Y2Pd4GaSn3 in P-4m2 was studied in r²SCAN, where its density of states at the Fermi energy equals 0.46 per eV per atom.
Within r²SCAN, CuPt$_{6}$Ni in P4/mmm, No. 123 is found to have a density of states at the Fermi energy of 0.86 per eV per atom.
Within r²SCAN, PdMo$_{5}$V$_{6}$ in Immm, No. 71 is found to have a density of states at the Fermi energy of 0.52 per eV per atom.
Within r²SCAN, Ir$_{3}$Mg$_{3}$Gd$_{2}$La in Amm2, No. 38 is found to have a density of states at the Fermi energy of 0.46 per eV per atom.
Ta$_{2}$S in P4/nmm, No. 129 was studied in r²SCAN+rVV10, where its density of states at the Fermi energy equals 0.61 per eV per atom.
Within r²SCAN, AlAu$_{3}$Mg$_{2}$La$_{3}$ in Amm2, No. 38 is found to have a density of states at the Fermi energy of 0.69 per eV per atom.
Ga$_{3}$PdCa$_{3}$ in C2/m, No. 12 was studied in r²SCAN, where its density of states at the Fermi energy equals 0.54 per eV per atom.
AlLa$_{6}$Se$_{5}$ in C2/m, No. 12 was studied in r²SCAN+rVV10, where its density of states at the Fermi energy equals 0.46 per eV per atom.